Cs4PtAu3 [P2/m, #10] was studied in r²SCAN+rVV10, for the best-conducting or the mean polarisation, where its energy of the lowest plasmon for the best-conducting or the mean polarisation equals 5.83 eV. Measurements on SnS (orthorhombic) find a refractive index of 3.6 (single crystal, infrared, extrapolated to zero wavelength, excluding lattice and free-carrier parts, infrared reflection). Within r²SCAN, of the electrons alone, at long wavelengths, β-SnS is found to have a birefringence of 1.029 and a refractive index of 4.073. inverse perovskite Sc3AlN was studied in DFT (PBEsol), where its formation energy equals -1.16 eV/atom. ordered Ga0.5Al0.5N [P3m1, #156] was studied in hybrid DFT (HSE06), where its volume equals 10.9 Å³/atom.